DFT results

Q: What does GGA-PBEsol give for the (11-20) surface of Mn2Co2SiGe (P-6m2) (6.0 Å film)?
A: The density of states within about 0.2 eV of the Fermi level is 0.938 states/eV per atom, the spin polarisation near the Fermi level is -10.02 % and the largest spin moment on one atom is 2.735 μB.

Q: What does HSE12 give for the (11-20) surface of Ti4SiC2Sb (P-6m2) (7.8 Å slab)?
A: The density of states within about 0.2 eV of the Fermi level is 0.245 states/eV per atom.

Q: What does r²SCAN give for the (100) surface of Zr2PtGa2 (P4/mbm) (6.5 Å film)?
A: The density of states within about 0.2 eV of the Fermi level is 0.805 states/eV per atom.

Q: What does HSE give for the (311) surface of Mn3Pt (Pm-3m) (4.3 Å slab) (remark: doubtful: the result may owe much to the strain of another method's geometry)?
A: The density of states within about 0.2 eV of the Fermi level is 0.357 states/eV per atom, the spin polarisation near the Fermi level is -34.76 % and the largest spin moment on one atom is 4.238 μB.

Q: What does HSE give for the (100) surface of Sr3In2Sn2 (Immm) (11.4 Å slab)?
A: The density of states within about 0.2 eV of the Fermi level is 0.638 states/eV per atom.

Q: What does GAM give for Hf2Au3 (I4/mmm)?
A: The density of states within about 0.2 eV of the Fermi level is 0.843 states/eV per atom.

Q: What does HISS give for the (100) surface of CaAg2Sn (Pmmn) (12.2 Å slab)?
A: The density of states within about 0.2 eV of the Fermi level is 0.137 states/eV per atom.

Task: estimate the GGA-PBEsol result for the (11-20) surface of CoPdNi2 (R3m) (6.4 Å slab).
Answer: density of states within about 0.2 eV of the Fermi level 1.294 states/eV per atom, spin polarisation near the Fermi level -71.32 % and largest spin moment on one atom 1.990 μB

Q: What does MS-PBEl give for an isolated sheet of V3Te2 (I4/mmm) (layer count 2)?
A: The density of states within about 0.2 eV of the Fermi level is 0.707 states/eV per atom.

Task: estimate the LDA result for the (11-20) surface of TiMoC (R3m) (9.1 Å slab) (remark: doubtful: the cells may differ in a second way, such as a distortion that only some of them made, so their differences needn't come from the stated change).
Answer: density of states within about 0.2 eV of the Fermi level 0.816 states/eV per atom

Q: What does WC give for the (101) surface of Ti5Rh4Pt (P4/mmm) (11.4 Å slab)?
A: The density of states within about 0.2 eV of the Fermi level is 1.069 states/eV per atom.

Q: What does GGA-PBEsol give for the (001) surface of VCr2 (I4/mmm) (8.6 Å slab)?
A: The density of states within about 0.2 eV of the Fermi level is 0.689 states/eV per atom, the spin polarisation near the Fermi level is 13.63 % and the largest spin moment on one atom is 2.007 μB.